DFT results

TlMnP3O9 (No. 62) was studied in HSE, where its maximum absolute local magnetic moment on Mn (atomic-sphere integration) equals 4.26 Bohr magnetons.
AgCrBr4 (P2/m) was studied in HSE, where its maximum absolute local magnetic moment on Cr (atomic-sphere integration) equals 2.95 Bohr magnetons.
Ra3Mn2RuO9 (R3m) was studied in HSE, where its maximum absolute local magnetic moment on Mn (atomic-sphere integration) equals 2.62 Bohr magnetons, its maximum absolute local magnetic moment on Ru (atomic-sphere integration) equals 1.14 Bohr magnetons and its maximum absolute local magnetic moment on O (atomic-sphere integration) equals 0.10 Bohr magnetons.
Within HSE, VO(OH) (No. 62) is found to have a maximum absolute local magnetic moment on V (atomic-sphere integration) of 1.53 Bohr magnetons.
Within HSE, BaCuIrO6 (No. 5) is found to have a maximum absolute local magnetic moment on Ir (atomic-sphere integration) of 0.66 Bohr magnetons and a maximum absolute local magnetic moment on O (atomic-sphere integration) of 0.17 Bohr magnetons.
Within HSE, CsLiRu2O8 (No. 12) is found to have a maximum absolute local magnetic moment on Ru (atomic-sphere integration) of 0.38 Bohr magnetons and a maximum absolute local magnetic moment on O (atomic-sphere integration) of 0.11 Bohr magnetons.
Ba3YIr2O9 (No. 164) was studied in HSE, where its maximum absolute local magnetic moment on Ir (atomic-sphere integration) equals 0.75 Bohr magnetons and its maximum absolute local magnetic moment on O (atomic-sphere integration) equals 0.21 Bohr magnetons.
Within HSE, TlCu2HfBr8 (No. 2) is found to have a maximum absolute local magnetic moment on Cu (atomic-sphere integration) of 0.30 Bohr magnetons.
Ag(NO3)2 (C2/c) was studied in HSE, where its maximum absolute local magnetic moment on Ag (atomic-sphere integration) equals 0.50 Bohr magnetons.
NiFe2I6Br2 (P-3) was studied in HSE, where its maximum absolute local magnetic moment on Fe (atomic-sphere integration) equals 3.80 Bohr magnetons, its maximum absolute local magnetic moment on Ni (atomic-sphere integration) equals 1.50 Bohr magnetons and its maximum absolute local magnetic moment on Br (atomic-sphere integration) equals 0.18 Bohr magnetons.
Within HSE, ScZrV2O6 (No. 1) is found to have a maximum absolute local magnetic moment on V (atomic-sphere integration) of 2.12 Bohr magnetons.
Sr2Fe(BO3)2 (No. 12) was studied in HSE, where its maximum absolute local magnetic moment on Fe (atomic-sphere integration) equals 3.49 Bohr magnetons.
Within HSE, BaFe2I8 (No. 12) is found to have a maximum absolute local magnetic moment on Fe (atomic-sphere integration) of 3.88 Bohr magnetons and a maximum absolute local magnetic moment on I (atomic-sphere integration) of 0.12 Bohr magnetons.
K2Mn3(AsO4)3 (No. 15) was studied in HSE, where its maximum absolute local magnetic moment on Mn (atomic-sphere integration) equals 4.25 Bohr magnetons.
Within HSE, NaGaUCl6 (No. 163) is found to have a maximum absolute local magnetic moment on U (atomic-sphere integration) of 1.88 Bohr magnetons.
Zn2MnNbO6 (No. 1) was studied in HSE, where its maximum absolute local magnetic moment on Mn (atomic-sphere integration) equals 3.31 Bohr magnetons.